Calculated properties

| Crystal | Case | Method | Remark | Intensity-weighted band center in the harmonic approximation [cm⁻¹] |
|---|---|---|---|---|
| α-cristobalite SiO2(101) with 4.9 single silanols per nm² | band of the rock of CH3 bonded to Al (mixed with the motion of the slab's own bonds; the higher in wavenumber of 2 such; 2 modes per cell) at the reacting site after the step Hf-O-H* + AlMe3 → Hf-O-AlMe2* + CH4 (earlier: HfCl4 binds at O-H and loses Cl as HCl, then H2O replaces the grafted group's Cl with OH, releasing HCl (three times)), 1.6 nm² cell | r2SCAN+rVV10 | such values missed their lab check in r2SCAN+rVV10; the product may have lower forms; less sure, as it couples to atoms that were held | 718 |